First-principles data

| Formula | Symmetry | System | Method | Calculated band gap [eV] | observed |
|---|---|---|---|---|---|
| germanium diselenide | I-42d, tetragonal | +2.4% biaxial (001) strain at constant perpendicular cell length | DD-r2SCANH | 3.1 | unstrained GeSe2 (amorphous): optical gap 2.2 eV (optical absorption) |
| AlMnCu2O4 | P-3m1, trigonal | - | HSE06 | 0.0 | - |
| IrCu2Al4 | Cmmm | at 6 GPa | r²SCAN | 0.0 | - |
| InAgSr6 | I4/mmm, tetragonal | ε = +1.5% along [110], all other strain components zero | AM05 | 0.0 | - |